First-principles data

[DFT (PBEsol)] Be2SnSiSb4 (I-4): calculated electronic band gap = 0.0 eV
[HSE06 hybrid DFT] CsMnO6At (P312, no. 149), neutral interstitial Li (Li_{i}), 27-atom supercell, referenced to the pure elements (remark: doubtful: it includes the strain energy of another functional's geometry): E_f = -1.4 eV
[HISS] Y2ScIn3Se6 (C2/m, no. 12), (010) surface plane, 18.0 Å thick: VBM depth below vacuum = 4.1 eV
[r2SCAN meta-GGA] GaAl4B3P8 (Cm, no. 8), neutral interstitial Ga (Ga_{i}), periodic cell with 32 atoms: maximum change in position of a host atom = 1.018 Å
[r2SCAN meta-GGA] C15 CaPd2 (Fd-3m), Na substituting for Ca, 25% Na: lattice parameter along the a axis = 7.641 Å, average nearest-neighbor distance at the 16-coordinate dopant site = 3.194 Å, relative variation of the volume per atom = -1.516 %
[MACE-MPA-0 (machine-learned potential)] ScHf4In5 (P4/mmm), neutral N interstitial, 40-atom cell, from the pure elements: E_f = -1.7 eV
[HSE06 hybrid DFT] SrYAgSe3 (C2/m), neutral Se interstitial, 36-atom cell: calculated maximum gap around the Fermi energy = 1.522 eV, calculated energy gap between occupied and unoccupied states = 1.522 eV
[r2SCAN+SOC] Sc3Pd2Al3Si (P-62m, no. 189): volume per atom = 18 Å^3/atom